antipolar orthorhombic Pbca Hf$_{0.5}$Zr$_{0.5}$O$_{2}$ with a scandium cation fraction of 12.5% and a compensating oxygen-vacancy concentration of 3.12% of O sites, clamped to the polar phase's (111) plane at +2% biaxial strain, in its own lowest orientation, one quasi-random Hf14Zr14Sc4O62 cell / r²SCAN+rVV10 (remark: not checked against measurements) / shortest edge of the pseudocubic cell: 5.066 Å / middle edge of the pseudocubic cell: 5.123 Å / longest edge of the pseudocubic cell: 5.247 Å
P21/c ZrO$_{2}$ co-doped with 6.25% La on the cation sublattice and 3.12% Cl on the anion sublattice, stress-free, one quasi-random Zr30La2O62Cl2 cell / DFT (r2SCAN) (remark: not checked against measurements) / shortest edge of the pseudocubic cell: 5.195 Å / middle edge of the pseudocubic cell: 5.323 Å / longest edge of the pseudocubic cell: 5.325 Å
monoclinic (P21/c) ZrO2 with Sr on 6.25% of the cation sites and Nb on 12.5% of the cation sites, stress-free, one quasi-random Zr26Nb4Sr2O64 cell / DFT-PBEsol (remark: not checked against measurements) / shortest edge of the pseudocubic cell: 5.143 Å / middle edge of the pseudocubic cell: 5.224 Å / longest edge of the pseudocubic cell: 5.288 Å
Sn-doped antipolar orthorhombic Pbca Hf$_{0.5}$Zr$_{0.5}$O$_{2}$ with 6.25% of the cation sites occupied by Sn, clamped to the polar phase's (001) plane at 0% biaxial strain, in its own lowest orientation, one quasi-random Hf15Zr15Sn2O64 cell / DFT (LDA) (remark: not checked against measurements) / shortest edge of the pseudocubic cell: 4.972 Å / middle edge of the pseudocubic cell: 4.996 Å / longest edge of the pseudocubic cell: 5.201 Å
Y,V co-doped antipolar orthorhombic Pbca Hf$_{0.5}$Zr$_{0.5}$O$_{2}$ with 9.38% Y and 9.38% V on the cation sites, stress-free, one quasi-random Hf13Zr13Y3V3O64 cell / DFT (r2SCAN) (remark: not checked against measurements) / shortest edge of the pseudocubic cell: 5.019 Å / middle edge of the pseudocubic cell: 5.086 Å / longest edge of the pseudocubic cell: 5.244 Å
tetragonal (P42/nmc) Hf0.5Zr0.5O2 with La on 3.12% of the cation sites and H on 1.56% of the anion sites, stress-free, one quasi-random Zr16Hf15LaO63H cell / DFT (LDA) (remark: not checked against measurements) / shortest edge of the pseudocubic cell: 5.035 Å / middle edge of the pseudocubic cell: 5.043 Å / longest edge of the pseudocubic cell: 5.120 Å
tetragonal (P42/nmc) HfO2 with La on 6.25% of the cation sites and compensating vacancies on 1.56% of the O sites, clamped to the polar phase's (111) plane at +3% biaxial strain, in its own lowest orientation, one quasi-random Hf30La2O63 cell / DFT (LDA) (remark: not checked against measurements; the tetragonal cell is distorted, and is tetragonal only on average) / shortest edge of the pseudocubic cell: 5.093 Å / middle edge of the pseudocubic cell: 5.117 Å / longest edge of the pseudocubic cell: 5.179 Å
antipolar orthorhombic Pbca ZrO$_{2}$ with an aluminum cation fraction of 12.5% and a compensating oxygen-vacancy concentration of 3.12% of O sites, clamped to the polar phase's (001) plane at 0% biaxial strain, in its own lowest orientation, one quasi-random Zr28Al4O62 cell / DFT (r2SCAN) (remark: not checked against measurements) / shortest edge of the pseudocubic cell: 5.016 Å / middle edge of the pseudocubic cell: 5.037 Å / longest edge of the pseudocubic cell: 5.267 Å
antipolar orthorhombic (Pbca) Hf0.5Zr0.5O2 with Zn on 3.12% of the cation sites and compensating vacancies on 1.56% of the O sites, clamped to the polar phase's (111) plane at +2% biaxial strain, in its own lowest orientation, one quasi-random Zr16Hf15ZnO63 cell / DFT-PBEsol (remark: not checked against measurements) / shortest edge of the pseudocubic cell: 5.062 Å / middle edge of the pseudocubic cell: 5.103 Å / longest edge of the pseudocubic cell: 5.282 Å
antipolar orthorhombic Pbca Hf$_{0.5}$Zr$_{0.5}$O$_{2}$ with a magnesium cation fraction of 6.25% and a compensating oxygen-vacancy concentration of 3.12% of O sites, clamped to the polar phase's (001) plane at -2% biaxial strain, in its own lowest orientation, one quasi-random Hf15Zr15Mg2O62 cell / DFT-PBEsol (remark: not checked against measurements) / shortest edge of the pseudocubic cell: 4.939 Å / middle edge of the pseudocubic cell: 5.110 Å / longest edge of the pseudocubic cell: 5.215 Å
polar orthorhombic (Pca21) ZrO2 with La on 6.25% of the cation sites and Nb on 6.25% of the cation sites, clamped to the polar phase's (001) plane at 0% biaxial strain, in its own lowest orientation, one quasi-random Zr28La2Nb2O64 cell / DFT (LDA) (remark: not checked against measurements) / shortest edge of the pseudocubic cell: 5.052 Å / middle edge of the pseudocubic cell: 5.065 Å / longest edge of the pseudocubic cell: 5.231 Å
P21/c Hf$_{0.5}$Zr$_{0.5}$O$_{2}$ co-doped with 6.25% Y on the cation sublattice and 3.12% Cl on the anion sublattice, stress-free, one quasi-random Hf15Zr15Y2O62Cl2 cell / hybrid DFT (HSE06) (remark: not checked against measurements) / shortest edge of the pseudocubic cell: 5.171 Å / middle edge of the pseudocubic cell: 5.262 Å / longest edge of the pseudocubic cell: 5.298 Å
Pca2₁ Hf$_{0.5}$Zr$_{0.5}$O$_{2}$, clamped to the polar phase's (011) plane at -1% biaxial strain, in its own lowest orientation, one quasi-random Hf16Zr16O64 cell / r²SCAN+rVV10 (remark: not checked against measurements) / shortest edge of the pseudocubic cell: 5.042 Å / middle edge of the pseudocubic cell: 5.058 Å / longest edge of the pseudocubic cell: 5.198 Å
monoclinic (P21/c) Hf0.5Zr0.5O2 with Se on 1.56% of the anion sites, stress-free, one quasi-random Hf16Zr16O63Se cell / DFT (r2SCAN) (remark: not checked against measurements) / shortest edge of the pseudocubic cell: 5.145 Å / middle edge of the pseudocubic cell: 5.248 Å / longest edge of the pseudocubic cell: 5.282 Å
tetragonal (P42/nmc) HfO$_{2}$ co-doped with 12.5 at.% Sc and 6.25 at.% W (cation basis), stress-free, one quasi-random Hf26Sc4W2O64 cell / hybrid DFT (HSE06) (remark: not checked against measurements; the tetragonal cell is distorted, and is tetragonal only on average) / shortest edge of the pseudocubic cell: 5.051 Å / middle edge of the pseudocubic cell: 5.081 Å / longest edge of the pseudocubic cell: 5.222 Å
Sr-substituted Pbca HfO$_{2}$ (3.12% of cation sites) carrying both compensating (1.56%) and uncompensated (3.12%) vacancies on the O sublattice, stress-free, one quasi-random Hf31SrO61 cell / DFT-PBEsol (remark: not checked against measurements) / shortest edge of the pseudocubic cell: 4.999 Å / middle edge of the pseudocubic cell: 5.056 Å / longest edge of the pseudocubic cell: 5.231 Å